DFT results

Task: estimate the r2SCAN meta-GGA result for Y3FeCo6Ni2 (space group R-3m).
Answer: average Bader charge of Y 1.54 e, average Bader charge of Fe -0.41 e, average Bader charge of Co -0.54 e and average Bader charge of Ni -0.49 e